crystal & space group & functional & elongation of the equilibrium crystal habit & ECS flatness & Wulff-averaged surface energy [J m-2] & energy of formation for a particle 5 nanometres in size [eV atom⁻¹] & sphericity of the equilibrium crystal shape \\
\hline
Fe$_4$AlGe & No. 12 & r2SCAN & 1.143 & 1.05 & 1.73 & 0.062 & 0.94 \\